Simulation summary

At the r²SCAN level, Cu2 Li1 Np1 P2 (space group P-3m1) shows a magnetic moment of 0.66 μB/atom.

At the r2SCAN+rVV10 level, Ba4AsI2Cl (space group P2/m) shows an unscreened plasma frequency of 2.91 eV, a r.m.s. Fermi speed of 5.16 ×10⁵ m/s, a ρ·λ of 32.3 ×10⁻¹⁶ Ω m², an ω_p,min of 2.66 eV, a ħω_p (max) of 3.24 eV and a ρλ along the most favorable axis of 27.2 ×10⁻¹⁶ Ω m².

At the r²SCAN level, Y2IrSi3 (space group P63/mmc) shows a R(450 nm) of 49 %, a R(550 nm) of 46 %, a R(633 nm) of 47 % and a R(650 nm) of 48 %.

At the r²SCAN level, B4 Cr1 Mg1 (space group P6/mmm) shows a reflection dip wavelength λ_dip of 540 nm and a dip reflectance of 42 %.

According to r²SCAN, CaPu(PO4)2 (space group C2/m) has a mean atomic volume of 13.5 A^3/atom.

According to r2SCAN+rVV10, H1 I1 K2 S1 (space group P21/m) has an energy above the ground-state hull of 5 meV/atom, an atomisation energy per atom of 2.97 eV atom⁻¹, a mass per unit volume of 2.59 g cm⁻³ and a ΔH_f (incl. SOC) of -1.218 eV atom⁻¹.

At the r²SCAN level, Co5 Mg2 P3 (space group Cmc21) shows a mean atomic volume of 11.9 A^3/atom.

At the r²SCAN level, TiVCP (space group P-6m2) shows a V quadrupolar coupling constant C_Q (absolute value) of 1.76 MHz, a maximum vanadium nuclear quadrupole resonance (NQR) frequency of 0.377 MHz, a C-site V_zz of 0.20 ×10²¹ V/m² and a (V_xx − V_yy)/V_zz at the C site of 0.00.